harmonic transition-state theory on optB88-vdW//rev-vdW-DF2 predicts that CH3CH(CH3)OH* → CH3CH(CH2)OH* + H* on EtCp-precovered Ir(111) (1.9 EtCp/nm²) (periodic surface cell of 1.61 square nanometres) (remark: the same calculation in rev-vdW-DF2 missed its lab check on clean surfaces' barriers; may be too fast, as any rise to the separated fragments isn't counted) has a log10 of the forward rate coefficient in s⁻¹ at 200 °C of 3.2, a log10 of the forward rate coefficient in s⁻¹ at 300 °C of 4.7 and a log10 of the forward rate coefficient in s⁻¹ at 400 °C of 5.8. harmonic transition-state theory on RPBE//rev-vdW-DF2 gives the cleavage of H2O* into OH* and H* on the (10-15) face of ruthenium predosed with 2.4 Me-amd per square nanometre (1.69 nm² cell, Me-amd: N,N'-dimethylacetamidinate) a log10 of the forward rate coefficient in s⁻¹ at 200 °C of 8.8, a log10 of the forward rate coefficient in s⁻¹ at 300 °C of 9.5, a log10 of the forward rate coefficient in s⁻¹ at 400 °C of 10.0 and a log₁₀(k_−1/s⁻¹), reverse step, per site with θ = 1 for each reacting adsorbate, T = 300 °C of 5.4.